Task: estimate the r²SCAN result for Y2MgIrO6 (R3).
Answer: mean Bader basin volume (Y) 12.7 Å³, mean Bader basin volume (Mg) 4.5 Å³, mean Bader basin volume (Ir) 12.3 Å³ and mean Bader basin volume (O) 12.8 Å³